PET-OMAD-S (machine-learned potential) run on VMo₄ (R-3m) finished: energy of formation = -0.1 eV per atom
GGA-PBEsol run on Rb₂PbZnF₆ (Fm-3m) finished: lowest optical phonon at the zone centre (negative if imaginary) = -59.01 cm⁻¹, mean electronic relative permittivity = 2.719, long-wavelength refractive index (mean over directions) = 1.649, birefringence (extraordinary less ordinary index) = 0.000
vdW-DF2 run on TiWS2Te2 (P3m1) finished: volume = 25 Å³ per atom
r2SCAN+rVV10 run on Ta₃Cu (P4/mmm) finished: density of states within about 0.2 eV of the Fermi level = 0.884 states/eV per atom, mean Fermi velocity = 3.676 10⁵ m/s
DD-r2SCANH run on InGaAl₂N₄ (Cm) finished: calculated band gap = 3.5 eV
GGA-PBEsol run on LaMgAuAg (R3m) finished: volume = 23 Å³ per atom
TASK run on In4AlPSb4 (I-4m2) finished: hole mass (harmonic mean over directions) = 0.120 m_e
PET-OMAD-S (machine-learned potential) run on RbBaP (F-43m) (remark: without LO-TO splitting) finished: top optical phonon = 161 cm⁻¹
MACE-MPA-0 (machine-learned potential) run on Cs₂Ag₂SeTe (P-6m2) finished: volume = 37 Å³ per atom
MACE-MPA-0 (machine-learned potential) run on Al₄NPBi₂ (Pm) (remark: doubtful: it relaxed to a cell whose proportions differ from the given one's by over 8%) finished: bulk modulus = 58 GPa
GGA-PBEsol run on β-Si₃N₄, biaxial ε_∥ = +1.5%, (0001) plane finished: energy relative to the unstrained cell = 7.965 meV/atom, mean in-plane stress, positive in tension = 7.994 GPa
GGA-PBEsol run on Al6P5As (P-4m2) finished: bulk modulus = 84 GPa
HSE06 hybrid DFT run on Zn₆S₃Se₂Te (P3m1), biaxial ε_∥ = +0.75%, (0001) plane finished: volume = 23 Å³ per atom
GAM run on Ba₂AgO₃ (Immm) finished: volume = 19 Å³ per atom
SevenNet-0 (machine-learned potential) run on AuAlSe₂ (P2/c) finished: bulk modulus = 50 GPa
HSE06 hybrid DFT run on HfZrPt4Ni2 (I4/mmm) finished: energy of formation = -1.0 eV per atom